First-principles data

orthorhombic Si₂Zr [Cmcm, orthorhombic], O trapped at a vacancy of Si, energetically most favorable Si site, O adjacent to 1 Si and 2 Zr by r2SCAN+rVV10 on rescaled r2SCAN geometries (remark: not checked against measurements) → interstitial O–vacancy binding energy without zero-point correction (positive = attractive) 1.14 eV, O–vacancy binding energy (relative to interstitial O, positive for attraction, with r2SCAN ZPE correction) 1.15 eV